Simulation summary

Formula & Space group & Functional & Bulk modulus B$_0$ [GPa] \\
\hline
NdMg$_2$Ni$_9$ & R-3m, rhombohedral & DFT-r2SCAN & 144 \\